DFT results

| formula | symmetry | method | computed band gap [eV] |
|---|---|---|---|
| KAuC$_2$ | #123 | HSE06 | 2.77 |
| Cs2K2BeP2 | R-3m | HSE06 | 1.67 |